Simulation summary

| crystal | space group | system | method | remark | result |
|---|---|---|---|---|---|
| diffusion of the pair of substitutional B and a vacancy on Si sites in bulk C11b WSi2 | - | - | PBEsol | not checked against measurements | migration energy 0.69 eV |
| rhombohedral lanthanum aluminate | R-3c | interstitial Ga diffusion, path: the lowest for long-range travel along one line, charge +3 | r2SCAN | not checked against measurements | migration barrier 0.68 eV |
| tungsten carbide (WC) | P-6m2 | vacancy-assisted Ge migration, substituting for W, as a complex with a vacant W site | optB86b-vdW on r²SCAN geometries | not checked against measurements; activation energies built on it missed their lab check | migration energy in the (001) plane 3.49 eV; upper bound on the 3D migration barrier 4.12 eV; E_saddle,max (solute hops) − E_min (solute–vacancy pair) 0.35 eV |
| Ti2AlN (titanium aluminum nitride) | P6_3/mmc | vacancy-assisted Ge migration, substituting for Al, as a complex with a vacant Al site | r2SCAN | not checked against measurements; activation energies built on it missed their lab check | migration energy in the (001) plane 0.83 eV; E_saddle,max (solute hops) − E_min (solute–vacancy pair) 0.57 eV |
| diffusion of H_i along the (011) twin interface in TiSi2 (Strukturbericht C54) | - | a < b < c | r2SCAN | not checked against measurements | migration barrier Em, [100] direction 0.91 eV; migration barrier Em, [01-1] direction 0.84 eV; lowest-direction migration energy relative to bulk 0.45 eV; migration barrier in the easiest direction minus the bulk's, plus the segregation energy 0.00 eV |
| rhodium aluminide (RhAl) | Pm-3m | vacancy-assisted Pt migration, substituting for Rh, as a complex with a vacant Rh site | RPBE on r²SCAN geometries | not checked against measurements; an upper bound; activation energies built on it missed their lab check | barrier to long-range 3D migration 3.28 eV; E_saddle,max (solute hops) − E_min (solute–vacancy pair) 3.09 eV |
| hafnium diboride (HfB2) | P6/mmm | vacancy-assisted Be migration, substituting for Hf, as a complex with a vacant Hf site | PBEsol on r²SCAN geometries | not checked against measurements; activation energies built on it missed their lab check | migration energy in the (001) plane 4.89 eV; E_saddle,max (solute hops) − E_min (solute–vacancy pair) 4.89 eV |
| copper dialuminide (CuAl2) | I4/mcm | vacancy-assisted Y migration, substituting for Al, as a complex with a vacant Al site | optB86b-vdW on r²SCAN geometries | not checked against measurements; an upper bound; activation energies built on it missed their lab check | migration energy in the (110) plane 2.00 eV; upper bound on the 3D migration barrier 2.39 eV; E_saddle,max (solute hops) − E_min (solute–vacancy pair) 1.72 eV |
| in-plane migration of the B interstitial along the Σ5 (310)[001] symmetric tilt boundary of CsCl-structure NiAl | - | - | r2SCAN | not checked against measurements | migration barrier Em, [001] direction 0.95 eV; migration barrier Em, [1-30] direction 3.05 eV; lowest-direction migration energy relative to bulk 0.70 eV; migration barrier in the easiest direction minus the bulk's, plus the segregation energy -2.91 eV |
| V2N | P-31m | Pd migration by the interstitial mechanism | PBEsol on r²SCAN geometries | not checked against measurements | migration energy in the (001) plane 1.76 eV; barrier to long-range 3D migration 3.19 eV; dissolution energy of Pd at the rate-limiting saddle point (reference: bulk palladium) 6.95 eV |
| diffusion of the pair of substitutional P and a vacancy on Al sites in bulk L12 Al3Sc | - | - | RPBE | not checked against measurements | migration energy 1.08 eV |
| RuTi intermetallic | Pm-3m | vacancy-assisted Nb migration, substituting for Ti, as a complex with a vacant Ti site | PBEsol on r²SCAN geometries | not checked against measurements; activation energies built on it missed their lab check | barrier to long-range 3D migration 3.06 eV; E_saddle,max (solute hops) − E_min (solute–vacancy pair) 3.06 eV |